N3Y4Zn (P63/mmc), neutral Y_Zn center, 48-atom simulation cell / r2SCAN / density of states within about 0.4 eV of the Fermi level 0.422 states/eV per atom
(001) AlF5V surface (Immm), thickness t = 7.6 Å / PBEsol / ionization potential 6.08 eV
AlMn2Rh4Si (P4/mmm) / PBEsol / volume 13.1 Å³ per atom
AsCa (P-62m) / PBEsol / density of states within about 0.4 eV of the Fermi level 0.142 states/eV per atom
As2Bi4La3Te2Y5 (Cm) / HSEsol / density of states within about 0.4 eV of the Fermi level 0.281 states/eV per atom
In2Al3As5 (Cm), neutral Al-on-As antisite (site 3 of 5), 30-atom cell / HSE06 / calculated widest gap near the Fermi level 0.713 eV / largest spin moment on one atom 0.148 μB
AuIn8La2 (P4/mmm), Sr_La center, 1 in every 8 substituted / HSE06 / substitution energy 1.01 eV
K4BiSb3S4Se4 (Cm) / r²SCAN0 (remark: doubtful: it includes the strain energy of another functional's geometry) / energy of mixing from KBiSSe and KSbSSe in the Cm structure 7.429 meV/atom
Ba2CoN2 (C2/m), (010) surface, 5.6 Å film / PBEsol / surface energy 0.49 J/m²
CrMoV2 (Fm-3m), neutral vanadium-on-Mo antisite, 32-atom simulation cell / r2SCAN / mean outward shift of the defect site's first shell of neighbours -0.009 Å / largest shift of a host atom 0.035 Å
SrLa7 (Immm) / PET-OMAD-S (machine-learned potential) (remark: doubtful: it relaxed to a cell whose proportions differ from the given one's by over 8%) / formation energy 0.03 eV per atom
(110) InMg5Rh4 surface (P4/mmm), thickness t = 4.4 Å / r2SCAN / surface energy 1.43 J/m²
FeZn2 (I41/amd) / HSE06 / density of states within about 0.4 eV of the Fermi level 0.207 states/eV per atom / spin polarisation near the Fermi level 1.13 % / largest spin moment on one atom 3.032 μB
(110) CuMoZr2 surface (P4/mmm), thickness t = 9.4 Å / MGGAC / work function 4.34 eV
SrAg3Ga (I4mm), (100) surface, 4.7 Å film / r²SCAN+SOC / density of states within about 0.2 eV of the Fermi level 0.517 states/eV per atom
(001) Sb4Ta5 surface (I4/m), thickness t = 5.3 Å / r2SCAN / density of states within about 0.2 eV of the Fermi level 0.628 states/eV per atom
Br4Cs2I2Tc (I4/mmm), neutral V_Cs center, 36-atom simulation cell / r2SCAN / mean outward shift of the defect site's first shell of neighbours -0.151 Å / largest shift of a host atom 0.341 Å
rutile-type O2Ru, P_Ru center, 6.25% P-doped / SOGGA / density of states within about 0.4 eV of the Fermi level 0.618 states/eV per atom
(010) Co2LaY surface (Amm2), thickness t = 4.0 Å / PBEsol (remark: doubtful) / density of states within about 0.2 eV of the Fermi level 1.214 states/eV per atom
Sc4Pt2PdCu (R-3m) / HSEsol / density of states within about 0.4 eV of the Fermi level 0.474 states/eV per atom
(001) InIr4Se8 surface (F-43m), thickness t = 5.3 Å / HSE06 / work function 4.88 eV
(110) BaNb2O6 surface (C2/m), thickness t = 10.8 Å / PBEsol / electron affinity 2.93 eV
Mo5W2 (I4/mmm), neutral V_W center, 35-atom supercell, Mo-rich conditions / r²SCAN+SOC (remark: doubtful: it includes the strain energy of another functional's geometry) / formation energy 3.18 eV
AlMoN2Ta2 (P21/m), neutral Al_Ta center (site 2 of 2), 24-atom cell, chemical potentials of the pure elements / optB88-vdW (remark: doubtful: it includes the strain energy of another functional's geometry) / formation energy -0.11 eV
(11-20) HgSnYb surface (P63mc), thickness t = 7.2 Å / PBEsol / mean distance to the nearest neighbour 2.975 Å / distance between the film's outermost nuclei 5.400 Å / shortest distance between two atoms 2.875 Å
Cu3Ge4MnSr2 (C222) / r2SCAN / lattice constant a 5.998 Å / lattice constant b 6.012 Å / lattice constant c 10.45 Å
Hf2N (P-3m1) / PBEsol / volume 15.2 Å³ per atom
Mg3ZnO4 (P-43m), neutral Zn vacancy, 32-atom cell, from the pure elements / SOGGA11 / formation energy 5.24 eV
(010) Al2Ga2InP5 surface (Cm), thickness t = 5.9 Å / PBEsol / surface energy 0.93 J/m²
Ag2Al8Cu2Ni3Pt (Fmm2) / PET-OMat-S (machine-learned potential) / volume 14.1 Å³ per atom
BGe2Hf6 (P31m) / optB86b-vdW / density of states within about 0.4 eV of the Fermi level 0.695 states/eV per atom
O3RuSr (I4/mcm), Hf_Ru center, 1 in every 8 substituted / MGGAC / density of states within about 0.4 eV of the Fermi level 0.229 states/eV per atom / spin polarisation near the Fermi level -97.14 % / net spin moment of the cell 14 μB / largest spin moment on one atom 1.601 μB